Crystal & Case & Functional & Remark & E$_{vac}$ − E$_{CBM}$(bulk) averaged over both faces [eV] \\
\hline
a free-standing (010) film of 8 cation layers cut from monoclinic (P21/c) HfO2 & bare & r²SCAN+rVV10 & not checked against measurements; the k-mesh can miss a band edge & 3.70 \\